{"formula": "TaN", "sg": "P63/mmc, No. 194", "xc": "HISS", "N(E) within ~0.4 eV of EF [states/eV per atom]": 0.099}
{"formula": "ZrTiSe2S2", "sg": "Cm", "case": "1 + 1 superlattice", "xc": "LDA", "N(E) within ~0.4 eV of EF [states/eV per atom]": 0.235}
{"formula": "anti-ThCr2Si2-type Gd2BiO2", "xc": "GGA-PBEsol", "N(E) within ~0.4 eV of EF [states/eV per atom]": 0.151, "spin polarisation in the vicinity of the Fermi level [%]": -16.25, "maximum local spin moment [μB]": 6.830}
{"formula": "NaTmS2", "sg": "R-3m, No. 166", "xc": "GGA-PBEsol", "N(E) within ~0.4 eV of EF [states/eV per atom]": 1.736, "spin polarisation in the vicinity of the Fermi level [%]": -88.50, "maximum local spin moment [μB]": 1.649}
{"formula": "Fe2CoGa", "sg": "F-43m", "xc": "MS-PBEl", "N(E) within ~0.4 eV of EF [states/eV per atom]": 0.829, "spin polarisation in the vicinity of the Fermi level [%]": -44.21, "maximum local spin moment [μB]": 2.590}
{"formula": "Ni2Cu", "sg": "P-3m1, No. 164", "xc": "r²SCAN", "N(E) within ~0.4 eV of EF [states/eV per atom]": 0.960, "spin polarisation in the vicinity of the Fermi level [%]": -67.16, "maximum local spin moment [μB]": 0.710}
{"formula": "CdHgRu4P2", "sg": "Amm2, No. 38", "case": "1:1 superlattice", "xc": "BEEF-vdW", "N(E) within ~0.4 eV of EF [states/eV per atom]": 0.680}
{"formula": "TaTiSi2", "sg": "P21/m, No. 11", "case": "4:4 superlattice", "xc": "SCAN", "N(E) within ~0.4 eV of EF [states/eV per atom]": 0.477}
{"formula": "TiSnSe2S2", "sg": "P2/m, No. 10", "case": "2:2 superlattice", "xc": "HSE06+D3(BJ)", "N(E) within ~0.4 eV of EF [states/eV per atom]": 0.094}
{"formula": "GdZn2Ge2", "sg": "I4/mmm, No. 139", "xc": "r²SCAN", "N(E) within ~0.4 eV of EF [states/eV per atom]": 0.314, "spin polarisation in the vicinity of the Fermi level [%]": -8.10, "maximum local spin moment [μB]": 6.818}
{"formula": "MgHfNbC", "sg": "P2/c, No. 13", "case": "2:2 superlattice", "xc": "GGA-PBEsol", "N(E) within ~0.4 eV of EF [states/eV per atom]": 0.589}
{"formula": "Hf2Ni8AgHg", "sg": "P-4m2", "case": "1 + 1 superlattice", "xc": "HSE06", "N(E) within ~0.4 eV of EF [states/eV per atom]": 0.450}
{"formula": "SnSb", "sg": "Pmma, No. 51", "case": "1:1 superlattice", "xc": "LDA", "N(E) within ~0.4 eV of EF [states/eV per atom]": 0.453}
{"formula": "Sr2La2CoRh", "sg": "C2/m, No. 12", "case": "2:2 superlattice", "xc": "AM05", "N(E) within ~0.4 eV of EF [states/eV per atom]": 1.034}
{"formula": "ordered Ti3Te0.5S0.5", "sg": "C2/m, No. 12", "case": "2:2 superlattice", "xc": "MS-B86bl", "N(E) within ~0.4 eV of EF [states/eV per atom]": 0.844}
{"formula": "NbMoB4", "sg": "P6/mmm, No. 191", "case": "1:1 superlattice", "xc": "GGA-PBEsol", "N(E) within ~0.4 eV of EF [states/eV per atom]": 0.391}